When Si solute at the bcc W Σ7 (321)[-111] STGB (substituting for W, 5.32 solute atoms per nm²) is calculated with r²SCAN + Landauer transport (remark: this method missed its lab check on pure metals' clean boundaries; the solute changed the boundary's structure; may not be converged), the specific resistance added to the clean boundary's is 0.45 fΩ m², the specific resistance is 1.63 fΩ m², the mean electron reflection probability is 57.5 % and the Landauer conductance per area is 0.3532 ×10¹⁵ S/m².